Simulation summary

rev-vdW-DF2//r2SCAN+rVV10 predicts that the reaction Si-H* + Sb(NMe2)3 → Si-Sb(NMe2)2* + HNMe2 (ligand exchange on a hydrogen-ended surface) on Si(100)-(2×1):H, one H per surface dimer atom (1.18 nm² surface cell) (remark: not checked against measurements) has an activation energy from the adsorbed state of 0.45 eV, an apparent activation energy (TS relative to the separated reactants) of -0.13 eV and a reverse barrier from the adsorbed products of 0.45 eV.
HSE06-D3(BJ)//r2SCAN+rVV10 predicts that the reaction O-H* + Fe(acac)3 → O-Fe(acac)2* + Hacac (first ligand exchange) on α-cristobalite SiO2(101) with 4.9 single Si-OH groups per nm² (1.63 nm² surface cell) (remark: r2SCAN+rVV10 missed its lab check on barriers; a higher saddle may lie on the way; no saddle was found) has an activation energy from the adsorbed state of 0.62 eV and an E_a,overall incl. desorption (largest energy increase from any state to a later one) of 0.62 eV.
r2SCAN+rVV10 predicts that the reaction SiH(NMe2)3 → SiH(NMe2)2* + NMe2* (dissociative adsorption) on bare α-Al2O3(0001) (1.37 nm² cell) (remark: this method missed its lab check on barriers) has an activation energy from the adsorbed state of 0.55 eV and a ΔE‡ relative to separated reactants of -1.97 eV.
HSE06-D3(BJ)//r2SCAN+rVV10 predicts that the etch step (*Ge)SiCl3 + HF(g) → *GeH + SiCl3F(g) (HF breaking the last Si-Ge back bond) on Ge(111) with a single hydrogen atom chemisorbed on each first-layer germanium atom (1.25 nm² surface cell) (remark: r2SCAN+rVV10 missed its lab check on barriers) has an activation energy from the adsorbed state of 1.98 eV, an E(TS) − E(separated reactants) of 1.79 eV and a reverse barrier from the adsorbed products of 2.59 eV.